{"formula": "Sc₃Al₂InN₆", "sg": "C2/m, no. 12", "xc": "MACE-MPA-0 (machine-learned potential)", "shear modulus (VRH average) [GPa]": 127.2, "Young's modulus E in the Hill approximation [GPa]": 317.4, "highest Γ-point phonon frequency of the simulation cell [cm-1]": 632.8, "ScInN₂–ScAlN₂ mixing energy (C2/m endmembers as reference) [meV/atom]": 26.62, "polycrystalline Poisson's ratio ν (Hill average)": 0.248, "longitudinal sound velocity v_l (polycrystalline) [km/s]": 8.712}